Calculated properties

ZrMoAl6 (P4/mmm), (113) surface by r2SCAN+rVV10 => surface energy per unit area 1.91 J m⁻²
Cu3AsSeS3 (Cm, monoclinic) by r2SCAN => E_f -0.26 eV atom⁻¹
KZnAs (P6_3/mmc, hexagonal) by r2SCAN+rVV10 => crystal density 3.86 g/cc, formation energy with respect to competing phases -100 meV/atom, E_coh per atom 2.48 eV atom⁻¹
TaMnPd6 (P4/mmm) by r2SCAN => minimum swap energy ΔE_swap over pairs of unlike atoms 0.23 eV
Y7Pt3 (P6_3mc, hexagonal) by r2SCAN => magnetic moment per atom 0.25 Bohr magnetons per atom
Tb2FeC4 (Ibam) by r2SCAN+rVV10 => crystal density 7.77 g/cc, formation energy with respect to competing phases -5 meV/atom, density of states at the Fermi energy 0.04 per eV per atom
alpha-MnMoO4-type CrVO4 (C2/m) by HSE06 => largest site-resolved magnetic moment 2.38 μ_B, magnetization 0.00 T, energy of the lowest non-ferromagnetic order relative to the ferromagnetic state -3 meV per magnetic atom [observed: CrVO4 (Cmcm): ordered moment 2.1 μB (for Cr, 4.2 K)]
ThMo2Ge2C (P4/mbm), (111) surface by r2SCAN+rVV10 => surface energy per unit area 2.05 J m⁻²
(0001) LiTi3Rh4 surface (R-3m, rhombohedral) by r2SCAN => surface energy per unit area 1.74 J m⁻²
CaMgGe (Pnma, orthorhombic) by r2SCAN => G 43 GPa, tensile modulus 101 GPa
CaCd2Zn (Cmcm, orthorhombic) by r2SCAN => average volume per atom 22.4 A^3/atom
TlNi3O6 (C2/m, monoclinic) by r2SCAN => largest site-resolved magnetic moment 0.82 μ_B, magnetization 0.00 T, energy of the lowest non-ferromagnetic order relative to the ferromagnetic state -11 meV per magnetic atom